Simulation summary

The (110) surface of WRu3CoSi5 (space group P4mm) (6.2 Å film) was studied in SG4 (remark: doubtful: the k-mesh, or the interpolation on it, may be too coarse), where its vacuum work function equals 4.80 eV.

Within GAM, a (100) film of AlIn8 (≈10 Å thick, In → Ga substitution at the outermost In sites) is found to have a vacuum work function of 3.79 eV.

Within r2SCAN meta-GGA, a (110)-oriented surface of Au2La8Pt (space group #12) (d_slab = 10.0 Å) is found to have a vacuum work function of 2.74 eV.

A (11-20)-oriented surface of C2GaSnZr4 (space group #187) (d_slab = 6.6 Å) was studied in DFT (PBEsol), where its vacuum work function equals 3.13 eV.

A (11-20) film of AsCSb2Zr4 (≈7 Å thick, Sb → Bi substitution at the outermost Sb sites) was studied in DFT (PBEsol), where its vacuum work function equals 4.00 eV.

Within optPBE-vdW, a (101)-oriented surface of AgCu5Pt4 (space group #123) (d_slab = 10.8 Å) is found to have a vacuum work function of 5.13 eV.

A (100)-oriented surface of In4Ir3Rh (space group #139) (d_slab = 4.6 Å) was studied in DFT (PBEsol), where its vacuum work function equals 4.66 eV.

Within DFT (PBEsol), a (10-11) film of LaZn2As2 (about 10 Å thick (on the ordered crystal's own axes), with Li for the outermost Zn) is found to have a vacuum work function of 2.77 eV.

Within DFT (PBEsol), the (110) surface of LaYNi2Ge4 (space group Amm2) (4.4 Å film) is found to have a vacuum work function of 3.83 eV.

Within DFT-LDA, the (100) surface of ScCoC2 (space group P4/nmm) (11.6 Å film) is found to have a vacuum work function of 3.85 eV.

Within r2SCAN+SOC, the (10-10) surface of Y3PtZn2 (space group P-3m1) (8.5 Å film) is found to have a vacuum work function of 3.48 eV.

The (010) surface of Nb2WRuO8 (space group Cmmm) (10.3 Å film) was studied in vdW-DF3-opt2, where its vacuum work function equals 4.35 eV.